| Crystal | Symmetry | Functional | Daylight through a 10 nm film [%] |
|---|---|---|---|
| CaZnGa | P-6m2 | r²SCAN | 40 |